Calculated properties

scission of surface-bound CH₃CO into surface-bound CH₃ and CO on Mo(110) was studied in RPBE//rev-vdW-DF2, where its forward barrier E_a,fwd, referenced to the adsorbed reactant equals 1.39 eV.